Simulation summary

Within PBEsol, CuIn2 [Immm] is found to have an E_f of 0.17 eV per atom.
Within PBE, W3ReS2Se6 [Pm] (remark: doubtful: it includes the strain energy of another functional's geometry) is found to have an E_f of -0.43 eV per atom.